DFT results

When tetragonal BeAgAuGeO₄ (space group I-4) is calculated with r²SCAN+D3(BJ)-ATM (remark: doubtful: the gap is so narrow that the bands may be crossed or inverted), the computed bandgap energy is 0.1 eV. When Cu2Co2PtMn (space group P4/mmm) is calculated with DFT-PBEsol, the near-Fermi-level density of states (DOS, window half-width ≈ 0.4 eV) is 1.107 states/eV per atom, the spin polarization around the Fermi energy is -56.73 %, the maximum zone-centre phonon frequency ω_max of the modelled cell is 288.6 cm⁻¹ and the largest on-site spin moment is 3.147 μB. When trigonal W₂MoGeC₄ (space group P3m1) (+0.5% biaxial strain in the (11-20) plane) is calculated with DFT-r2SCAN, the out-of-plane strain normal to (11-20) is -0.549 %. We ran PET-OMat-S (machine-learned potential) on orthorhombic Ag₂CdSiS₂Se₂ (space group Fmm2) and found that its Voigt–Reuss–Hill shear modulus is 16.70 GPa, its E_Hill is 45.17 GPa, its Hill-averaged Poisson ratio is 0.352, its longitudinal sound velocity vl (polycrystalline) is 3.875 km s⁻¹, its aggregate shear-wave velocity VS is 1.849 km s⁻¹ and its θD from the mean sound velocity is 213.0 K. When BaSrZnAs2 (space group Cmc21) is calculated with DFT-PBEsol, the bulk modulus is 44 GPa. When tetragonal La-Pd-Ag-Ga compound LaPdAgGa₂ (space group I-4m2) is calculated with SevenNet-l3i5 (machine-learned potential), the elastic modulus C44 is 25.40 GPa, the Hill-averaged Poisson ratio is 0.398, the longitudinal sound velocity vl (polycrystalline) is 3.651 km s⁻¹, the aggregate shear-wave velocity VS is 1.505 km s⁻¹ and the θD from the mean sound velocity is 184.6 K. We ran MACE-MPA-0 (machine-learned potential) on Rb2BaSn2Te4 (space group C2/m) (on the lattice of Cs2BaSn2Te4) and found that its softest optical mode frequency at q = 0 (negative if unstable) is 25.93 cm⁻¹. When LiGaSTe (space group I212121) is calculated with r²SCAN+D3(BJ)-ATM, the average volume per atom is 24 Å³ per atom.